| compound | space group | case | functional | remark | result |
|---|---|---|---|---|---|
| TaV2 Laves phase | #227 | - | r²SCAN + Boltzmann transport with electron-phonon scattering | this method missed its lab check on Hall coefficients for a constant mean free path; the mean free path is too short for Boltzmann transport to be reliable | weak-field ordinary Hall coefficient at 295 K 4.18 ×10⁻¹⁰ m³/C; lattice-scattering-limited Hall mobility at 295 K 3.5 cm²/(V s) |
| zinc-blende SiGe | F-43m | C on Si's site next to interstitial H, an ordered alloy, charge 0, spin 1/2, about C3v symmetry, nucleus: Ge with 4 Si at 2.39 to 2.40 Å, 7.54 Å from the atom with the most spin, mean of 3 alike | HSE06 hybrid DFT | the isotropic part lacks core polarization | germanium-73 hyperfine tensor eigenvalue closest to zero -3.02 MHz; intermediate-magnitude principal value of the ⁷³Ge hyperfine tensor -3.19 MHz; ⁷³Ge principal hyperfine coupling constant (largest in magnitude) -3.97 MHz |
| surface step Ir(CH2CHCH2)3* + H* → Ir(CH2CHCH2)2* + CH3CHCH2* on the Al/Ir-terminated (110) face of IrAl | - | - | optB88-vdW//rev-vdW-DF2 | the same calculation in rev-vdW-DF2 missed its lab check; only an estimate, as no saddle converged | activation energy relative to the separately adsorbed reactants 1.01 eV |
| InGaZnO4 (amorphous, low density, 4.75 g/cm³) | - | Ga atom (bonded to 4 O; 3.70 Å from the defect) at an O vacancy (charge +2; the missing O was bonded to 1 In and 2 Zn; nearest metals In at 2.3 Å, Zn at 2.5 Å, Zn at 2.8 Å, Ga at 3.2 Å and Ga at 3.4 Å) | r2SCAN meta-GGA | such values missed their lab check; a learned potential made the glass; the sign means little, as η is near 1 | ⁷¹Ga NMR quadrupolar coupling parameter C_Q 13.6 MHz; electric field gradient asymmetry parameter 0.91 |
| polar orthorhombic (Pca21) Hf0.5Zr0.5O2 with La on 12.5% of the cation sites and compensating vacancies on 3.12% of the O sites | - | stress-free, one quasi-random Hf14Zr14La4O62 cell, single domain, axis 1 the long one and 3 along the polarization as counted from fluorite | r²SCAN+rVV10 | not checked against measurements; functionals disagree widely | piezoelectric tensor component d33 4.5 pm/V; thin-film piezoelectric coefficient d33,f along c, substrate-clamped 0.37 pm/V |
| Ru(EtCp)2 adsorbed on 4H-SiC(0001), with one OH on each top Si atom | - | coverage 1.02 per nm², intact | r²SCAN+rVV10 | an idealized termination | Bader net charge on the adsorbed molecule or its fragments 0.02 e; vacuum level shift ΔE_vac due to adsorption -0.14 eV |
| O vacancy defect near the interface of an amorphous Al2O3 film with a β-Ga2O3(-201) substrate | - | 4.4 Å into the amorphous Al2O3 from interface 2, at a site bonded to 3 Al, Fermi level at the VBM of β-Ga2O3, against O2 molecules | HSE06 hybrid DFT | one site in one model; a nearby site is lower; a lower state of another sort isn't counted; a lower structure may be missing; not checked against measurements | formation energy for a defect charge of +2 -2.07 eV |
| substrate-free Hf0.5Zr0.5O2 film 4 cation layers thick, cut parallel to the (110) plane of the tetragonal P42/nmc crystal | - | indexed on a 3.6 × 3.6 × 5.2 Å cell, Hf and Zr in alternate planes, in-plane lattice relaxed, with areas as cut, bare, held to its symmetry | r²SCAN+rVV10 | not checked against measurements; keeps its phase only while its symmetry is held | ECN of cation layer 1 from each surface, averaged over the two sides 5.0; ECN of cation layer 2 from each surface, averaged over the two sides 6.6 |
| non-crystalline SiO2 with 4.1 surface OH groups per square nanometer | - | reaction O-H* + MoO2Cl2 → O-MoO2Cl* + HCl at a full inhibitor layer of hexamethyldisilazane (bound by SiMe3(NHSiMe3) + H* → SiC3H9* + SiC3H11N; 2.8 per nm²), 1.45 nm² cell, gas at 10 Pa | transition-state theory on r²SCAN+rVV10 | not checked against measurements; one patch of a glass that a learned potential made; the slab has a lower form; with estimated vibrations | common logarithm of the net per-site reaction rate in s⁻¹ at 250 °C, competition from other reactions ignored -7.8; common logarithm of the net per-site reaction rate in s⁻¹ at 400 °C, competition from other reactions ignored -6.3; common logarithm of the net per-site reaction rate in s⁻¹ at 550 °C, competition from other reactions ignored -5.4 |
| monoclinic HfO2 | P21/c | N on O's site, on the O site with 4 Hf neighbours at a mean 2.20 Å, net spin 1 μB at charge 0 and 0 μB at charge -1, in a metastable form at charge 0 | HSE06 hybrid DFT | one charge is never the lowest (negative U); such values missed their lab check | ΔE_rel at q = 0, initial geometry q = -1 1.10 eV; Huang–Rhys factor in charge state 0, starting from the geometry of charge state -1 34; 1D effective phonon energy ħΩ, charge 0, 0/-1 CCD 27 meV; ΔE_rel at q = -1, initial geometry q = 0 1.29 eV; Huang–Rhys factor in charge state -1, starting from the geometry of charge state 0 35; 1D effective phonon energy ħΩ, charge -1, 0/-1 CCD 32 meV |
| pristine β-Ga2O3(010) | - | reaction Ga(acac)3* + 3 H* (on O) → Ga vacancy holding 3 H + Ga(acac)3(g) at a top Ga atom (originally bonded to 3 O), 1.37 nm² cell | ωB97M-V//r²SCAN+rVV10 | not checked against measurements; crowded by its periodic images; the surface is metastable, as it has a lower form | E_des of the etch product 4.64 eV |
| gaseous TaHBr4 | - | - | PBE0-D3(BJ) | - | μ 0.58 D; HOMO eigenvalue -8.03 eV; computed E_LUMO − E_HOMO 4.70 eV; zero-point vibrational energy 29.2 kJ mol⁻¹; S°(298 K) 418 J/(mol K); calculated harmonic wavenumber of the strongest IR absorption band 269 cm^-1 |
| N in place of one Si atom 2.8 Å below the Si/Ti-terminated C54-TiSi2(131) surface | - | axes a < b < c, N relaxes off the site | rev-vdW-DF2 | - | z(N) − z(top atoms of clean surface) -2.90 angstrom; shift of N from its lattice site 1.18 angstrom; N–Si nearest-neighbour distance 1.81 angstrom; N–Ti nearest-neighbour distance 1.96 angstrom; Bader effective charge of N -1.69 e; maximum displacement of the host atoms 0.47 angstrom |
| Si2N2O | #36 | chromium at the silicon position (CrSi), in its lowest form at each charge | DD-r²SCAN | not checked against measurements | ΔV_rel (q = -1, EF = EV) 10.9 Å^3; relaxation volume in charge state -1 with the Fermi level at the conduction band minimum 0.8 Å^3 |
| clean MgO(100) slab | - | surface Mg atom (bonded to 5 O, and to O of the adsorbate; 0.2 Å above the adsorbate-free surface's top heavy atom; one of 2 alike) beside intact adsorbed HCOOH, coverage 0.71 per nm² | r²SCAN ΔSCF on r²SCAN+rVV10 geometries | at best metastable, as a reacted form is lower | XPS chemical shift of Mg 2p3/2 from the substrate component 0.49 eV; Mg 2p3/2 core-level shift excluding final-state screening, relative to the same line of the substrate 0.22 eV; Mg 2p3/2 core-level shift from the substrate line (final-state part only) 0.27 eV |
| the gas-phase ion-pair formation e⁻ + Hthd → thd⁺ (rearranged) + H⁻ + e⁻ | - | parent molecule: 2,2,6,6-tetramethyl-3,5-heptanedione (enol), thd: the neutral radical of the 2,2,6,6-tetramethyl-3,5-heptanedionato ligand | ωB97M-V//ωB97X-D3(BJ) | not checked against measurements | 0 K thermochemical limit for the reaction 9.44 eV |